Computed values

crystal  symmetry  case  theory  result
orthorhombic CrReO4  Immm, no. 71  +2.25% uniaxial strain along [001]  GGA-PBE  d_max from Cr to its first coordination shell 2.164 Å; average lateral strain -0.319 %
CrCoNi2B4  Pm  -1.5% biaxial strain in the (001) plane  GGA-PBE  d_max from Cr to its first coordination shell 2.154 Å; perpendicular strain ε⊥ along the (001) normal 1.881 %